{"compound": "triclinic Ag1 F6 Pb1", "space_group": "P1̄", "method": "DFT (r2SCAN)", "principal EFG component Vzz at the Ag site [×10²¹ V/m²]": -21.7, "electric field gradient asymmetry η at the silver nucleus": 0.05, "principal EFG component Vzz at the Pb site [×10²¹ V/m²]": -22.7, "electric field gradient asymmetry η at the lead nucleus": 0.11}
{"compound": "tetragonal Cs2 F3 Rb1", "space_group": "I4/mmm", "method": "DFT (r2SCAN)", "volume [Å^3/atom]": 25.7}